Computed values

compound; symmetry; theory; energy of formation [eV per atom]
Pb2ScBiO6; Fm-3m; WC; -1.62